Formula & Symmetry & System & Theory & Remark & Result \\
\hline
ordered InAs₀.₂₅P₀.₇₅ & P-43m, cubic & - & HSE06+D3 & - & ΔEf -0.29 eV/atom \\
CuNi₂Zn & Pmma, orthorhombic & - & r²SCAN & - & ΔEf -0.10 eV/atom \\
BHf₂N & P6₃/mmc, hexagonal & - & r²SCAN & - & energy above the lowest-energy combination of other phases 39 meV per atom; DOS at the Fermi level 0.24 per eV per atom \\
MnPt4 & R-3m & - & r²SCAN & - & net magnetic moment μ 0.00 μ_B/atom \\
CInMn₃ & Pm-3m, cubic & - & r²SCAN & - & V/N 13.7 Å³/atom \\
Co5Cu3Al7Si & R3m & - & r²SCAN & - & V/N 11.8 Å³/atom \\
B₃Co₁₀Mn & Fm-3m, cubic & Cu at infinite dilution & r²SCAN & - & Cu solution enthalpy 0.40 eV; heat of solution of copper at its solubility limit 0.40 eV; Cu solute misfit volume ΔV 0.4 Å^3; enthalpy of solution at saturation relative to that from the pure element 0.00 eV \\
α-O₈Pb₃V₂ & C2, monoclinic & - & HSE & - & calculated electronic band gap 4.08 eV \\
Li2MgZnP2 & I-42d & - & HSE06 with spin-orbit coupling & - & HSE06 direct–fundamental gap difference including SOC 0.00 eV; SOC-induced band gap narrowing (HSE06) 0.02 eV \\
Ag₁₇F₉Pd & P3m1, trigonal & - & r²SCAN & - & net magnetic moment μ 0.00 μ_B/atom \\
Al2Si2O7 & C2/c & interstitial F & the study of a defect (r2SCAN, against HSE06's band edges) & - & defect formation enthalpy at mid-gap EF under the growth conditions most favourable to the defect 1.61 eV; E_f(F_i) at EF = E_VBM + Eg/2 with μ_F at its elemental value -1.54 eV \\
AgAs₄Ca₂Cd₃ & P-3m1, trigonal & V_{Ca}× & r²SCAN & - & vacancy-induced Δμ_tot 0.00 Bohr magnetons \\
Ir4GaGe3 & Pm & - & GGA-PBEsol & - & ΔEf -0.30 eV/atom \\
Ir₂W & Pbcm, orthorhombic & - & r2SCAN, from the Fermi surface & - & average plasma frequency ωp 3.13 eV \\
Au₂GaSc & Amm2, orthorhombic & - & r²SCAN & - & V/N 18.7 Å³/atom \\
Cu₂NSc₃Zn & Fd-3m, cubic & - & r²SCAN & - & ΔEf -0.83 eV/atom \\
Cu3TaTe4 & P-43m & (311) surface & r²SCAN & may be polar & surface formation energy 0.55 J m-2 \\
AsBiI₃Y & P3, trigonal & - & r2SCAN+rVV10 & - & modulus of elasticity in shear 6 GPa; E-modulus 15 GPa \\
InLaSb & P4/nmm, tetragonal & non-spin-polarized & r2SCAN+rVV10 & - & V/N 32.1 Å³/atom \\
cubic perovskite O₃SrZr & - & - & r²SCAN & - & net magnetic moment μ 0.00 μ_B/atom \\
Al₃F₁₁H₄Rb₆ & Pmmm, orthorhombic & - & derived from HSE06, and from the study of self-trapping (r2SCAN, with the carrier's self-interaction removed), with any spin-orbit correction & - & calculated energy gap, corrected for any spin-orbit coupling, minus the depth of the self-trapped hole (STH) state measured from the VBM 1.64 eV \\
AuPO3 & C2/c & interstitial H & the study of a defect in DD-RSH-CAM (with r2SCAN+rVV10's lattice and size correction) & - & depth of the defect donor level below the conduction band edge (DD-RSH-CAM functional) 2.34 eV; DD-RSH-CAM acceptor ionisation energy of the defect, measured from the valence band edge 1.77 eV; deepest defect level from the nearest band edge (DD-RSH-CAM) 1.77 eV; DD-RSH-CAM formation energy of H_i⁺ at the VBM referenced to H₂ gas -0.37 eV \\
CsKNaO₄P & P2₁3, cubic & - & r²SCAN & - & V/N 17.1 Å³/atom \\
Os3Ir & P63/mmc & - & r²SCAN & - & modulus of elasticity in shear 249 GPa; E-modulus 625 GPa \\